| formula | space group | system | theory | remark | result |
|---|---|---|---|---|---|
| amorphous oxide with a metal composition of In:Ga:Zn = 1:4:1 | - | O atom (bonded to 2 In and 2 Ga at 1.85 to 2.20 Å), quenched structure 6, no defects | LAK on r²SCAN geometries | such values missed their lab check; a learned potential made the glass | oxygen-17 quadrupolar coupling C_Q 3.56 MHz |
| unpassivated clean GaSb(110) surface | - | reaction AsH3(g) → AsH2* + H* (dissociative adsorption; AsH2 goes to the Ga atom and H to the Sb atom) at two bonded surface atoms (bare Ga and bare Sb), A = 1.58 nm² per surface cell | ωB97M-V//r²SCAN+rVV10 | r2SCAN+rVV10 missed its lab check on barriers | surface reaction barrier from the adsorbed reactant, E_act 1.38 eV; ETS relative to separated reactants 0.72 eV; reverse activation energy 0.97 eV |
| HCl adsorbed on Si-terminated PtSi(011) (axes b < a < c) with 10.1 Si per nm² adsorbed beforehand | - | in-plane cell area 1.58 nm² | RPBE//rev-vdW-DF2 | the same calculation in rev-vdW-DF2 missed its lab check on clean surfaces | adsorption energy (negative values indicate binding) 0.00 eV; E_ads − E_ads(clean surface), positive if weaker -0.06 eV |
| tungsten disulfide | - | struck W lattice atom, 2H stacking, CN = 6 (S), 150-atom cell, 0 K, cell parameters from r2SCAN+rVV10, launched in the [0.69 0.31 -1 -0.51] direction, 31° off the nearest bond, miss distance 1.2 Å from the S atom 2.1 Å in front, one MD trajectory, 17.2 eV PKA | r²SCAN molecular dynamics | - | PKA kinetic energy at t = 96.65 fs 1.20 eV; PKA kinetic energy at t = 141.95 fs 0.59 eV; PKA kinetic energy at t = 210.62 fs 0.04 eV; PKA kinetic energy at t = 312.8 fs 0.09 eV; PKA kinetic energy at t = 469.61 fs 0.07 eV; PKA kinetic energy at t = 707.58 fs 0.07 eV |
| polar orthorhombic (Pca21) ZrO2 with Er on 6.25% of the cation sites and compensating vacancies on 1.56% of the O sites | - | (001) film at +2% biaxial strain, one quasi-random Zr30Er2O63 cell, uniform polarization reversal with the polar and spacer layers swapping roles | r²SCAN+rVV10 | not checked against measurements; the path passes a structure below both polar states; probably an upper bound | activation barrier for ferroelectric switching 14.3 meV per formula unit |
| ZnO | P63mc | wurtzite structure, under a constant hydrostatic pressure of 4 GPa, in tension along [0001], other stresses relaxed, stress and strain counted from the hydrostatic state | RPBE | - | true axial stress σt under 1% tensile strain 1.39 GPa; true axial stress σt under 2.5% tensile strain 3.60 GPa; true axial stress σt under 5% tensile strain 7.61 GPa; true axial stress σt under 7.5% tensile strain 11.9 GPa; true axial stress σt under 10% tensile strain 16.3 GPa; true axial stress σt under 12.5% tensile strain 20.2 GPa |
| InAl₃P₄ | P4̄3m, #215 | Ce_{Al}, chemically ordered alloy | DFT (r2SCAN) | - | N_unpaired (q = +1) 0.0; N_unpaired (q = 0) 1; Ce local moment for q = 0 (PAW sphere) 0.95 μB |
| reaction Ru(tmm)(CO)3* + O* → Ru(CO)3* + CH2C(CH2)CH2O* on Ru(0001) | - | tmm: trimethylenemethane | harmonic transition-state theory on rev-vdW-DF2 | this method missed its lab check on barriers; a ligand is bound by another atom than usual; DFT didn't follow the whole path | log10 of the reverse rate coefficient in s⁻¹ per surface site at 300 °C, for unit coverages of the reacting species -1.7 |
| the second transition state in the aqueous cleavage of the Si-O bond of SiF3-OH by water (helped by H3PO4) | - | 3 further explicit waters, etchant at 1 mol/L, associative path; at this point: 2 H transfers | B3LYP-D4/C-PCM | - | internuclear distance of the scissile Si–O bond to the leaving group 1.666 Å; imaginary frequency (absolute value) 578 cm^-1 |
| Hf in place of one Ta atom 3.3 Å below the N-terminated ε-TaN(10-11) surface | - | - | r²SCAN+rVV10 on rescaled rev-vdW-DF2 geometries | the same calculation in rev-vdW-DF2 missed its lab check on pure metals | substitution energy of Hf for Ta relative to bulk Hf and bulk Ta -0.70 eV |
| hydrogen interstitial close to the amorphous La₂O₃/amorphous HfO₂ interface | - | on the a-La₂O₃ side, 1.2 Å from interface 1, bonds: 1 O at charge +1, 3 La at charge -1 | DFT (r2SCAN) | one site in one model; includes a wider rearrangement of the stack; the H stays a proton, with its electrons on the stack's own atoms; not converged with the cell's size; the same calculation in HSE06 missed its lab check | effective U for charge state 0 -2.12 eV |
| beta-Si3N4 | P63/m | Hf on Si's site next to a vacancy of N, charge -2, spin 1/2, on the N site with 3 Si at a mean 1.74 Å, about Cs symmetry, nucleus: Hf with 3 N at 2.06 to 2.07 Å, part of the defect and with the most spin | r²SCAN on HSE06 geometries | - | integrated spin magnetization in the atom's Voronoi volume 0.446 electrons |
| 4H-silicon carbide | - | nearest-neighbor Cl_{C}–Fᵢ pair, 4H polytype, charge -1, spin 1/2, on the hexagonal site of C, about C1 symmetry, nucleus: Si with 4 C at 1.88 to 1.90 Å and 1 Si at 2.64 Å, 2.64 Å from the atom with the most spin | PBEsol on HSE06 geometries | rough, as it's sensitive to the k-mesh; the isotropic part lacks core polarization | Fermi-contact hyperfine coupling a for silicon-29 -0.39 MHz; anisotropic ²⁹Si hyperfine constant b (A∥ = a + 2b) -1.40 MHz |
| hexagonal lanthanum oxide | P3̄m1, #164 | nearest-neighbor Ge_{La}–Ge_{La} pair, charge -1, spin 1/2, about C1 symmetry, nucleus: O with 1 Ge at 1.78 Å and 2 La at 2.42 to 2.59 Å, 1.78 Å from the atom with the most spin | DD-PBE0 on HSE06 geometries | this charge is never the stable one | ¹⁷O isotropic hyperfine coupling constant -42.8 MHz; anisotropic part b of the ¹⁷O hyperfine interaction (A∥ = a_iso + 2b) -18.5 MHz; ¹⁷O quadrupole coupling constant -5.34 MHz; integrated spin magnetization in the atom's Voronoi volume 0.107 electrons |
| adsorbed CH₃CHCH₂N(CH₃)CH₃ on Al-terminated Ni₂Al₃(101̄1) | - | - | r²SCAN+rVV10//rev-vdW-DF2 | the same calculation in rev-vdW-DF2 missed its lab check | formation energy taking CH₄(g), NH₃(g) and H₂(g) as reference states 2.88 eV |
| a-In-Ga-O (cation ratio In:Ga = 1:2) | - | O atom (neighbours In at 2.08 Å (which has 5 O), In at 2.09 Å (5 O), In at 2.15 Å (5 O)), defect-free, melt-quenched sample 3, broadened by 1 eV, energy scale aligned to the experimental peak of ZnO | r²SCAN with a full core hole | not checked against measurements; a learned potential made the glass | maximum cross-section σ_max of the 1st of 4 O K-edge absorption peaks 1.09 Mb; O K-edge absorption cross section at the 2nd of 4 peaks 0.62 Mb; O K-edge NEXAFS cross section at the 3rd of 4 maxima 0.66 Mb; O K-edge NEXAFS peak height (absolute cross section, 4th of 4 peaks) 0.40 Mb |
| amorphous HfO₂ surface with an F coverage of 6.7 nm⁻² | - | ligand transfer F* + CCl4 → Cl* + CFCl3, which hands Cl to a top Hf atom (originally bonded to 5 F and 1 O), surface area of 1.19 nm² per cell | r²SCAN+rVV10 | this method missed its lab check on barriers; its electronic state is in doubt; one patch of a glass that a learned potential made; the barrier may be largely the molecule's release from another site; the saddle may be that of another motion; the surface is metastable, as it has a lower form | forward activation barrier starting from the adsorbed reactant 1.38 eV; transition state energy with respect to the separated reactants 0.59 eV; reverse barrier from the adsorbed products 1.37 eV; largest cumulative energy rise from any state to a later one on the reaction and desorption pathway 1.38 eV |
| beta-gallium oxide | C2/m, #12 | nearest-neighbor N_{O}–Zn_{Ga} pair, charge +2, at a 4-fold site of Ga and a 3-fold site of O, C1 symmetry, local vibrational mode: the only one, mainly a stretch of O-N | DFT (r2SCAN) | - | fractional contribution of the defect's nitrogen atom to the kinetic energy of the mode 0.55; fractional contribution to the kinetic energy of the mode from one oxygen atom located 1.27 Å from the defect nitrogen 0.44 |
| the reactant complex of the gas-phase ligand exchange MoH2Cl2 + AlH3 → MoH3Cl + AlH2Cl | - | triplet | ωB97X-D3(BJ) | - | entropy difference ΔS vs. free reactants (298 K, 1 bar) -138.5 J/(mol K); additional inter-reactant Mo–Al bond distance 2.69 Å; bond order (Mayer) of the additional Mo···Al bonding interaction between the reactants 0.53; additional inter-reactant H–Al bond distance 1.77 Å; bond order (Mayer) of the additional H···Al bonding interaction between the reactants 0.38; Hirshfeld group charge Q of the atoms originating from the first reactant -0.01 e |
| amorphous oxide with a metal composition of In:Ga:Zn = 2:1:2 | - | metal atom (of those within 4 Å) whose 1s level changes most at an O vacancy (charge +2) | HSE06 ΔSCF on r²SCAN geometries | not checked against measurements; a learned potential made the glass; without the cell's charged background, about 0.2 eV higher per unit of positive charge; some sites include a lasting rearrangement of the glass | average In 3d binding energy shift of the 6 In atoms coordinated by 4 O, with respect to the In average in the defect-free film 0.77 eV; average In 3d binding energy shift of the 6 In atoms coordinated by 5 O, with respect to the In average in the defect-free film 0.49 eV; average In 3d binding energy shift of the 3 In atoms coordinated by 6 O, with respect to the In average in the defect-free film 0.50 eV; average Zn 2p binding energy shift for 12 sites occupied by Zn, with respect to the Zn average in the defect-free film 0.34 eV; lowest shift in Zn 2p core-electron binding energy (ΔCEBE) among 12 zinc sites, measured from the zinc mean in the defect-free film -0.96 eV; Eb(Zn 2p, highest of 12 Zn sites) − Eb(Zn 2p, defect-free film mean) 1.25 eV |
| bare amorphous InGaZnO₄ | - | one impact of a neutral 25 eV Ar atom, incidence ⊥ surface, O 0.86 Å off the incident axis at depth 2.0 Å, Zn 1.02 Å off it at depth 2.0 Å, slab T = 0 K, depth from the top host atom (+ below, − above) | r²SCAN molecular dynamics | one trajectory, not a mean; a learned potential made the glass | slab kinetic energy at 1.2 fs 0.00 eV; slab kinetic energy at 7.1 fs 0.00 eV; slab kinetic energy at 13 fs 0.00 eV; slab kinetic energy at 19 fs 0.14 eV; slab kinetic energy at 27.9 fs 5.56 eV; slab kinetic energy at 50.4 fs 15.38 eV |
| hydroxylated anatase TiO2(001), with 4.7 terminal OH per nm² | - | reaction O-Ti(NMe2)3* + OH → O-Ti(NMe2)2(OH)* + NMe2 (ligand's substitution by a radical; following O-H* + Ti(NMe2)4 → O-Ti(NMe2)3* + HNMe2; the grafted Ti is bonded to one O of the surface), 1.28 nm² cell | RPBE//r²SCAN+rVV10 | not checked against measurements; the starting surface has a lower form | net reaction energy including product desorption, from separated reactants to separated products -2.00 eV |
| gaseous MoMeF5 | - | name: pentafluoro(methyl)molybdenum | G0W0@ωB97X-D3(BJ)//ωB97X-D3(BJ) | not checked against measurements | binding energy of occupied level 13 counted down from the HOMO, degenerate levels counted once 23.6 eV; binding energy of occupied level 14 counted down from the HOMO, degenerate levels counted once 36.4 eV; binding energy of occupied level 15 counted down from the HOMO, degenerate levels counted once 37.2 eV |
| short-circuited Mo(110)/ZrO₂(001)/Mo(110) capacitor with a polar Pca2_1 film | - | 8 cation planes thick, bcc Mo strained to fit the film, abrupt single-domain model, polarization counted from cubic fluorite, with 1/2 O removed for each outermost cation at its top interface, polarized away from the top interface | r²SCAN+rVV10 | the same calculation in HSE06 missed its lab check | conduction-band offset from the electrode Fermi level (P away from the interface) 1.34 eV; electron injection barrier at the electrode to which the polarization points 1.41 eV; Φp (P pointing away from the interface) 3.07 eV; hole SBH at the interface on the head side of the polarization vector 3.01 eV |
| clean GaN(10-10) | - | reaction GeH4(g) → GeH3* + H* (dissociative adsorption; GeH3 goes to the N atom and H to the Ga atom) at two top atoms that face each other across a trough (bare Ga and bare N), 1.32 nm² cell | r²SCAN+rVV10 | - | r(Ge-N), bond formed, in the product geometry 1.89 Å; r(H-Ga), bond formed, in the product geometry 1.57 Å |
| a-In-Ga-O (cation ratio In:Ga = 3:1) | - | O atom (bonded to 3 In; 3.38 Å from the defect) at an O vacancy (charge 0; the missing O was bonded to 3 In and 1 Ga; nearest metals In at 1.8 Å, In at 2.0 Å, Ga at 2.1 Å, In at 2.7 Å and Ga at 3.7 Å) | LAK on r²SCAN geometries | such values missed their lab check; a learned potential made the glass; it may ionize in a larger cell | oxygen-17 quadrupolar coupling C_Q 4.05 MHz |
| adsorbate-free zinc-blende ZnS(110) surface | - | etch step SF4(g) → F (on 1 Zn) + SF3 (on 1 S and 1 Zn) (SF4 breaking its S-F bond), surface area of 1.22 nm² per cell | r²SCAN+rVV10 | not checked against measurements | forward activation barrier starting from the adsorbed reactant 1.23 eV; transition state energy with respect to the separated reactants 0.53 eV; reverse activation energy 0.66 eV; overall barrier height, max(Ej − Ei) for state j after state i 1.23 eV |
| SiH₄ adsorbed on the Si-terminated TaSi₂(101̄2) surface pre-covered by 9.2 Cl nm⁻² | - | in-plane cell area 1.53 nm² | r²SCAN+rVV10//rev-vdW-DF2 | the same calculation in rev-vdW-DF2 missed its lab check on clean surfaces; the surface itself rearranges; an adsorbed state may be short-lived; the layer has a lower arrangement that the search missed; may include a further rebuilding of the surface; the layer is metastable | adsorption energy (negative values indicate binding) -0.19 eV |
| a-In-Ga-O (cation ratio In:Ga = 1:1) | - | O atom (bonded to 4 In at 2.07 to 2.25 Å), quenched structure 8, no defects | LAK on r²SCAN geometries | such values missed their lab check; a learned potential made the glass; the sign means little, as η is near 1 | oxygen-17 quadrupolar coupling C_Q 2.39 MHz |
| amorphous oxide with a metal composition of In:Ga:Zn = 1:1:2 | - | Ga atom (bonded to 4 O; 2.55 Å from the defect) at interstitial H (charge -1; as H on metal; nearest metals Zn at 1.6 Å, In at 1.9 Å, Ga at 2.5 Å, Ga at 3.0 Å and Ga at 3.4 Å) | LAK on r²SCAN geometries | such values missed their lab check; a learned potential made the glass; usually not the lowest form at this charge; includes a lasting rearrangement of the glass | ⁷¹Ga C_Q -13.3 MHz |
| dissociation of adsorbed O₃ into adsorbed O₂ and O on CO-precovered Rh(111) (9.9 CO per nm²) | - | in-plane cell area 1.01 nm² | r²SCAN+rVV10//rev-vdW-DF2 | the same calculation in rev-vdW-DF2 missed its lab check on clean surfaces' barriers; the slab's lower magnetic state isn't used | reverse activation energy relative to the separately adsorbed products 2.15 eV; transition-state energy relative to the gas-phase reactant -2.51 eV |
| a-In-Ga-O (cation ratio In:Ga = 1:5) | - | O atom (bonded to 3 Ga; 2.91 Å from the defect) at an O vacancy holding two H (charge +2; as one H on metal and a hydroxyl; the missing O was bonded to 3 Ga; nearest metals Ga at 1.9 Å, Ga at 1.9 Å, Ga at 3.1 Å, Ga at 3.8 Å and Ga at 3.9 Å) | DFT (r2SCAN) | such values missed their lab check; a learned potential made the glass | oxygen-17 quadrupolar coupling C_Q 7.23 MHz; quadrupole asymmetry parameter η 0.62 |